Within PBEsol+DMFT, RuP [Pnma] is found to have a largest screened d-shell local moment in the paramagnetic phase of 0.147 Bohr magnetons, a largest instantaneous d-electron local moment of 1.451 Bohr magnetons and a mass enhancement m*/m of 1.228.
Within PBEsol+DMFT, SrMoO3 [Imma] (+1.6% biaxial strain in the (001) plane, other dimensions held) is found to have a largest screened d-shell local moment in the paramagnetic phase of 0.465 Bohr magnetons, a largest instantaneous d-electron local moment of 1.775 Bohr magnetons and a mass enhancement m*/m of 1.506.
Within PBEsol+DMFT, CoNiAl [No. 156] is found to have a largest screened d-shell local moment in the paramagnetic phase of 1.040 Bohr magnetons, a largest instantaneous d-electron local moment of 1.692 Bohr magnetons and a mass enhancement m*/m of 2.245.
Ta₅Ni [No. 65] was studied in PBEsol+DMFT, where its largest screened d-shell local moment in the paramagnetic phase equals 0.102 Bohr magnetons, its largest instantaneous d-electron local moment equals 1.081 Bohr magnetons and its mass enhancement m*/m equals 1.066.